First-principles data

With HSEsol, we obtain for ZrIr$_2$Pd in P4/mmm a DOS within ~0.4 eV of E$_F$ of 0.518 states/eV per atom.